When the O-transfer channel of the gas-phase MoBr4 + N2O reaction leading to MoOBr4 + N2 is calculated with PBE0-D3(BJ)//ωB97X-D3(BJ) (remark: the same calculation in ωB97M-V missed its lab check on transition metals' reaction enthalpies), the reaction enthalpy at 298 K is -220.9 kJ/mol.
When the gas-phase reaction CH3CH2NCH2 → C2H5 + CH2N is calculated with ωB97M-V//PBE0-D3(BJ), the reaction enthalpy at 298 K is 304.5 kJ/mol.
When the gas-phase protolysis WCl5I + HI → WCl4I2 + HCl is calculated with PW6B95-D3(BJ)//ωB97X-D3(BJ) (remark: the same calculation in ωB97M-V missed its lab check on transition metals' reaction enthalpies), the reaction enthalpy at 298 K is 0.7 kJ/mol.
We ran PW6B95-D3(BJ)//ωB97X-D3(BJ) on the reaction of Rh(NH2)Cl2 with NH3 to form Rh(NH2)2Cl and HCl in the gas phase (remark: the same calculation in ωB97M-V missed its lab check on transition metals' reaction enthalpies) and found that its reaction enthalpy at 298 K is 36.7 kJ/mol.
When the gas-phase abstraction Ru(Me-amd)2(CO)2 + CH3 → Ru(CH3NC(CH3)NCH2)(Me-amd)(CO)2 + CH4 (Me-amd: N,N'-dimethylacetamidinate) is calculated with PW6B95-D3(BJ)//ωB97X-D3(BJ) (remark: the same calculation in ωB97M-V missed its lab check on transition metals' reaction enthalpies), the reaction enthalpy at 298 K is -94.5 kJ/mol.
We ran PW6B95-D3(BJ)//ωB97X-D3(BJ) on the gas-phase ligand exchange Ti(CH3CH(CH3)O)4 + Al(CH3)3 → Ti(CH3CH(CH3)O)3(CH3) + Al(CH3CH(CH3)O)(CH3)2 (remark: not checked against measurements) and found that its reaction enthalpy at 298 K is 13.2 kJ/mol.
We ran r2SCAN-D4//ωB97X-D3(BJ) on the gas-phase ligand exchange Hf(N(CH3)2)3Cp + AlCl3 → Hf(N(CH3)2)3Cl + AlCpCl2 (remark: not checked against measurements) and found that its reaction enthalpy at 298 K is 9.0 kJ/mol.
We ran r2SCAN-D4//ωB97X-D3(BJ) on the insertion reaction Al(CH3)3 + SiHCl → Al(SiHClCH3)(CH3)2 in the gas phase (remark: an atom bridges the metal and another atom in the product) and found that its reaction enthalpy at 298 K is -209.3 kJ/mol.
We ran PBE0-D3(BJ)//ωB97X-D3(BJ) on the O-transfer channel of the gas-phase CuI + N2O reaction leading to CuOI + N2 (remark: the same calculation in ωB97M-V missed its lab check on transition metals' reaction enthalpies) and found that its reaction enthalpy at 298 K is 7.9 kJ/mol.
When the gas-phase ligand exchange TiH2CpCl + SiH4 → TiH3Cp + SiH3Cl is calculated with PBE0-D3(BJ)//ωB97X-D3(BJ) (remark: not checked against measurements), the reaction enthalpy at 298 K is 132.6 kJ/mol.
We ran CCSD(T)//ωB97X-D3(BJ) on the protolysis WOF4 + CH3CH(CH3)OH → WO(CH3CH(CH3)O)F3 + HF (gas phase) (remark: the same calculation in ωB97M-V missed its lab check on transition metals' reaction enthalpies) and found that its reaction enthalpy at 298 K is -11.8 kJ/mol.
When the gas-phase protolysis WH(NH2)Cp2 + NH3 → W(NH2)2Cp2 + H2 is calculated with ωB97M-V//ωB97X-D3(BJ) (remark: this method missed its lab check on transition metals' reaction enthalpies), the reaction enthalpy at 298 K is 45.9 kJ/mol, the Gibbs energy of reaction at 100 °C and 1 bar is 62.3 kJ/mol, the Gibbs energy of reaction at 200 °C and 1 bar is 66.2 kJ/mol, the Gibbs energy of reaction at 300 °C and 1 bar is 69.7 kJ/mol and the Gibbs energy of reaction at 400 °C and 1 bar is 72.9 kJ/mol.
When the ligand redistribution Sn(C2H5)(CH3)3(g) + Zn(C2H5)2(g) → Sn(C2H5)2(CH3)2(g) + Zn(C2H5)(CH3)(g) is calculated with r2SCAN-D4//ωB97X-D3(BJ) (remark: not checked against measurements), the reaction enthalpy at 298 K is -7.8 kJ/mol.
We ran r2SCAN-D4//ωB97X-D3(BJ) on the reaction of Ti(OH)2F2 with H2O to form Ti(OH)3F and HF in the gas phase (remark: the same calculation in ωB97M-V missed its lab check on transition metals' reaction enthalpies) and found that its reaction enthalpy at 298 K is 49.1 kJ/mol.
We ran ωB97M-V//ωB97X-D3(BJ) on the gas-phase abstraction Mo((CH3)3CN)2Cl2 + CH3 → Mo((CH3)3CN)2Cl + CH3Cl (remark: this method missed its lab check on transition metals' reaction enthalpies) and found that its reaction enthalpy at 298 K is 45.7 kJ/mol, its Gibbs energy of reaction at 100 °C and 1 bar is 37.5 kJ/mol, its Gibbs energy of reaction at 200 °C and 1 bar is 35.5 kJ/mol, its Gibbs energy of reaction at 300 °C and 1 bar is 33.9 kJ/mol and its Gibbs energy of reaction at 400 °C and 1 bar is 32.4 kJ/mol.
We ran ωB97M-V//ωB97X-D3(BJ) on the gas-phase oxidative addition Ir(hfac)(CO)2 + CH3OH → IrH(CH3O)(hfac)(CO)2 (hfac: hexafluoroacetylacetonate) (remark: this method missed its lab check on transition metals' reaction enthalpies) and found that its reaction enthalpy at 298 K is 26.0 kJ/mol, its Gibbs energy of reaction at 100 °C and 1 bar is 90.4 kJ/mol, its Gibbs energy of reaction at 200 °C and 1 bar is 108.1 kJ/mol, its Gibbs energy of reaction at 300 °C and 1 bar is 125.7 kJ/mol and its Gibbs energy of reaction at 400 °C and 1 bar is 143.2 kJ/mol.
When the ligand redistribution MoOF4(g) + SiCl4(g) → MoOClF3(g) + SiCl3F(g) is calculated with PBE0-D3(BJ)//ωB97X-D3(BJ) (remark: not checked against measurements), the reaction enthalpy at 298 K is -30.9 kJ/mol.
When the reaction of TaBr2I3 with HI to form TaBrI4 and HBr in the gas phase is calculated with ωB97M-V//ωB97X-D3(BJ) (remark: this method missed its lab check on transition metals' reaction enthalpies), the reaction enthalpy at 298 K is 17.2 kJ/mol, the Gibbs energy of reaction at 100 °C and 1 bar is 15.9 kJ/mol, the Gibbs energy of reaction at 200 °C and 1 bar is 15.7 kJ/mol, the Gibbs energy of reaction at 300 °C and 1 bar is 15.6 kJ/mol and the Gibbs energy of reaction at 400 °C and 1 bar is 15.4 kJ/mol.
When the reaction of SiBr2(OCH3)2 with CH3OH to form SiBr(OCH3)3 and HBr in the gas phase is calculated with r2SCAN-D4//ωB97X-D3(BJ), the reaction enthalpy at 298 K is -29.4 kJ/mol.
We ran PBE0-D3(BJ)//ωB97X-D3(BJ) on the gas-phase ligand exchange WH2Cp2 + SiH2I2 → WHCp2I + SiH3I (remark: not checked against measurements) and found that its reaction enthalpy at 298 K is -8.8 kJ/mol.
When the gas-phase silylation Ir(acac)3 + SiH4 → Ir(SiH3)(acac)2 + Hacac (Hacac: acetylacetone (enol), acac: acetylacetonate) is calculated with r2SCAN-D4//ωB97X-D3(BJ) (remark: not checked against measurements), the reaction enthalpy at 298 K is 14.2 kJ/mol.
We ran PW6B95-D3(BJ)//ωB97X-D3(BJ) on the gas-phase oxidative addition IrH(PF3)3 + HCl → IrH2Cl(PF3)3 (remark: the same calculation in ωB97M-V missed its lab check on transition metals' reaction enthalpies) and found that its reaction enthalpy at 298 K is -101.9 kJ/mol.
We ran r2SCAN-D4//ωB97X-D3(BJ) on the reaction of Sn(OH)Cl with H2O to form Sn(OH)2 and HCl in the gas phase and found that its reaction enthalpy at 298 K is 63.3 kJ/mol.
When the gas-phase ligand exchange TiBr4 + In(CH3)3 → Ti(CH3)Br3 + In(CH3)2Br is calculated with PBE0-D3(BJ)//ωB97X-D3(BJ) (remark: not checked against measurements), the reaction enthalpy at 298 K is -20.8 kJ/mol.
When the gas-phase abstraction Sc(Me-amd)Cp2 + OH → Sc(CH3NC(CH3)NCH2)Cp2 + H2O (Me-amd: N,N'-dimethylacetamidinate) is calculated with PW6B95-D3(BJ)//ωB97X-D3(BJ) (remark: the same calculation in ωB97M-V missed its lab check on transition metals' reaction enthalpies), the reaction enthalpy at 298 K is -139.6 kJ/mol.
When the reaction of SiH2ClOH with H2O to form SiH2(OH)2 and HCl in the gas phase is calculated with r2SCAN-D4//ωB97X-D3(BJ), the reaction enthalpy at 298 K is -5.7 kJ/mol.
We ran r2SCAN-D4//ωB97X-D3(BJ) on the protolysis MoOF4 + CH3CH(CH3)OH → MoO(CH3CH(CH3)O)F3 + HF (gas phase) (remark: the same calculation in ωB97M-V missed its lab check on transition metals' reaction enthalpies) and found that its reaction enthalpy at 298 K is -10.6 kJ/mol.
When the ligand redistribution TiHBr3(g) + AlH3(g) → TiH2Br2(g) + AlH2Br(g) is calculated with r2SCAN-D4//ωB97X-D3(BJ) (remark: not checked against measurements), the reaction enthalpy at 298 K is 44.6 kJ/mol.
When the gas-phase ligand exchange SiH(CH3)3 + SiCl(CH3)3 → SiHCl(CH3)2 + Si(CH3)4 is calculated with PW6B95-D3(BJ)//ωB97X-D3(BJ) (remark: not checked against measurements), the reaction enthalpy at 298 K is 6.3 kJ/mol.
We ran r2SCAN-D4//ωB97X-D3(BJ) on the reaction of SnH(CH3)3 with H2 to form SnH2(CH3)2 and CH4 in the gas phase and found that its reaction enthalpy at 298 K is -33.4 kJ/mol.
We ran ωB97M-V//ωB97X-D3(BJ) on the gas-phase ligand exchange ZrH3Cl + SiH4 → ZrH4 + SiH3Cl (remark: not checked against measurements) and found that its reaction enthalpy at 298 K is 134.9 kJ/mol, its Gibbs energy of reaction at 100 °C and 1 bar is 135.4 kJ/mol, its Gibbs energy of reaction at 200 °C and 1 bar is 135.5 kJ/mol, its Gibbs energy of reaction at 300 °C and 1 bar is 135.6 kJ/mol and its Gibbs energy of reaction at 400 °C and 1 bar is 135.7 kJ/mol.
We ran PBE0-D3(BJ)//ωB97X-D3(BJ) on the bimolecular gas-phase addition step N2H4 + OsO4 → OsO3(NH2NH)(OH) (remark: not checked against measurements; a species has a lower, rearranged form) and found that its reaction enthalpy at 298 K is 38.5 kJ/mol.